With r²SCAN+rVV10, we obtain for the reaction Si-N + HBr → Si-Br + H-N of one molecule with one Si-N bond in Si52N56H16 model of Si-rich a-SiN:H with 13% hydrogen content (product, representative 1.75 Å bond, attacked Si with 1 H + 3 N neighbours, leaving N with 3 Si neighbours at 108° and 133° to the bond) (remark: the glass is a bond-switching model) a Si–N distance for the scissile bond (attacked to departing atom) of 3.33 Å, a distance between the attacked Si and the Br of the molecule of 2.19 Å, a Br(molecule)–H(transferred) distance of 2.76 Å and a r(leaving N···transferred H) of 1.02 Å.